Calculated properties

An N atom (in C9H24HfN3; bonded to 2 C and Hf, and to Si of the surface; N-C 1.45 to 1.49 Å, N-Hf 2.28 Å, N-surface Si 1.81 Å) of the adsorbed product of the step Hf(NEtMe)4 → Hf(NEtMe)3* + NEtMe* on beta-Si3N4 (0001) (clean surface) (coverage = 0.67/nm2) was studied in HSE06 ΔSCF on r2SCAN+rVV10 geometries (remark: its lab check passed, but had no case like this; the surface is metastable, as it has a lower form; the product may have lower forms), where its core-level N 1s binding energy (from the vacuum level of the adsorbate-free surface, calibrated to one measured line) equals 405.60 eV and its core-level N 1s binding-energy shift (relative to the substrate's own line) equals 2.95 eV.

An N atom (in C6H16MoN3; bonded to H and Mo; accepting an H bond from O) of the adsorbed product of the step O-Mo(NtBu)2(NMe2)* → O-Mo(NtBu)(NMe2)(NH)* + Me2C=CH2 (earlier: Mo(NtBu)2(NMe2)2 binds at O-H and loses NMe2 as HNMe2) on α-cristobalite SiO2(101) surface with 4.9 single silanol groups per nm² (coverage = 0.61/nm2) was studied in PBEsol ΔSCF on r2SCAN+rVV10 geometries (remark: its lab check passed, but had no case like this; the product may have lower forms), where its core-level N 1s binding energy (from the vacuum level of the adsorbate-free surface, calibrated to one measured line) equals 402.98 eV.